DFT results

1. rutile-type TiO<sub>2</sub>, (100) film at -1% biaxial strain, space group Pnnm: LDA (remark: not checked against measurements) energy of the strained cell relative to the stress-free cell 5.9 meV per formula unit, mean biaxial stress (negative if compressive) -3.2 GPa